Simulation summary

compound	system	functional	remark	energy of reactive adsorption from the gas phase, negative for exothermic adsorption [eV]
MeCHO adsorbed on Co(0001), with a full layer of H in fcc hollows	coverage 1.19 per nm², reacted: C2H5O (with H from the surface, on Co)	r²SCAN+rVV10	not checked against measurements; other products may be lower	-1.15
Hf(NEt2)4 adsorbed on Si(100)-(2×1), with one OH and one H on each dimer, and every OH on the same side of the row	coverage 0.42 per nm², reacted: HfC16H41N4 (with H from the surface, on O)	rev-vdW-DF2//r²SCAN+rVV10	not checked against measurements; other products may be lower	-1.81
hexafluoroacetylacetone (enol) adsorbed on dried amorphous SiO2, with strained, exposed Si and 1.4 free OH per nm²	coverage 0.69 per nm², reacted: split into C5HO2F6 (on Si) and H (on O), 1 O-H bond opened	rev-vdW-DF2//r²SCAN+rVV10	the same calculation in r2SCAN+rVV10 missed its lab check; one small patch, and a learned potential made the glass; the surface is metastable, as it has a lower form; other products may be lower	-2.21
SiCl4 on an initially clean, non-crystalline HfO2 surface	coverage 0.84 per nm², reacted: split into SiCl2 (on O) and 2 × Cl (on Hf), 2 Si-Cl bonds opened	ωB97M-V//r²SCAN+rVV10	not checked against measurements; one small patch, and a learned potential made the glass; other products may be lower	-3.43
ZnMe2 adsorbed on bare α-Al2O3(0001)	coverage 0.73 per nm², reacted: split into ZnCH3 (on O) and CH3 (on Al), 1 Zn-C bond opened	ωB97M-V//r²SCAN+rVV10	not checked against measurements; other products may be lower	-2.08
SiH2Cl2/Pt(111), clean surface	coverage 0.94 per nm², reacted: split into SiCl2 (on Pt) and 2 × H (on Pt), 2 Si-H bonds opened	rev-vdW-DF2	the same calculation in r2SCAN+rVV10 missed its lab check	-2.91
O3 adsorbed on Ru(0001), with a full layer of H in fcc hollows	coverage 0.99 per nm², reacted: split into O2H2 (with H2 from the surface, on Ru) and O (on Ru), 1 O-O bond opened	r²SCAN+rVV10	not checked against measurements; other products may be lower	-5.11
Me2NSiH3 on a clean Rh(111) surface	coverage 1.01 per nm², reacted: split into SiC2H6N (on Rh) and 3 × H (on Rh), 3 Si-H bonds opened	r²SCAN+rVV10	this method missed its lab check	-4.53
Co(CO)3(NO)/Ir(111), clean surface	coverage 0.98 per nm², reacted: split into CoC2NO3 (on Ir) and CO (on Ir), 1 Co-C bond opened	r²SCAN+rVV10	this method missed its lab check; other products may be lower	-3.99
atomic H adsorbed on TiN(111), with a full layer of O in the places of the next N, and H on one O in three	coverage 1.08 per nm², reacted: H2 (with H from the surface, unbound)	vdW-DF2	not checked against measurements; an idealized termination; other products may be lower	-2.89
H2Se adsorbed on β-Si3N4(0001) with 6.0 NH2 and 6.0 NH per nm²	coverage 0.67 per nm², reacted: split into SeH (unbound) and H (on N), 1 Se-H bond opened	rev-vdW-DF2//r²SCAN+rVV10	not checked against measurements; other products may be lower	-0.32
PCl3 on an initially clean (111) surface of CoSi2, topmost layers Si-Co-Si	coverage 0.91 per nm², reacted: split into P (on Co and Si), 2 × Cl (on Si) and Cl (on Co and Si), 3 P-Cl bonds opened	rev-vdW-DF2	not checked against measurements; other products may be lower	-3.29
SiH3(NMe2) adsorbed on bare Ti(0001)	coverage 0.84 per nm², reacted: split into SiC2H6N (on Ti) and 3 × H (on Ti), 3 Si-H bonds opened	rev-vdW-DF2	the same calculation in r2SCAN+rVV10 missed its lab check; the program warned about an electronic state	-4.79
CF2 on mono-Cl-terminated Ge(100)-(2×1), both dimer atoms carrying one Cl each	coverage 0.78 per nm², reacted: its C on 2 Ge, inserted into a surface bond, and in the surface 1 Ge-Ge bond opened	RPBE-D3//r²SCAN+rVV10	not checked against measurements; other products may be lower	-1.43